Task: estimate the LDA result for a thin (110)-oriented layer of Zn2TiMg (about 9 Å thick, with Cd for the outermost Mg).
Answer: workfunction 4.87 eV

Q: What does HSE06 give for the (001) surface of NiHf2C [Cmcm, no. 63] (10.1 Å film)?
A: The workfunction is 3.67 eV.

Task: estimate the LDA result for a thin (11-20)-oriented layer of Ge4C (about 7 Å thick ({110} on the underlying cubic axes), with Sn for the outermost Ge).
Answer: workfunction 4.44 eV

Q: What does WC give for the (100) surface of La4CoTe2 [I4/mmm] (12.1 Å film)?
A: The workfunction is 2.03 eV.

Q: What does HSE06 give for the (110) surface of Ga3RhSc4 [P4/mmm, no. 123] (9.3 Å film)?
A: The workfunction is 3.91 eV.

Task: estimate the PBEsol result for the (100) surface of Fe3Pt2Ni [C2/m] (19.2 Å film).
Answer: workfunction 5.19 eV

Task: estimate the rev-vdW-DF2 result for the (010) surface of PtHfSi [P2_1/m, no. 11] (7.8 Å film).
Answer: workfunction 4.77 eV

Task: estimate the AM05 result for the (110) surface of Y3ScIn4 [P4/mmm] (12.9 Å film).
Answer: workfunction 3.22 eV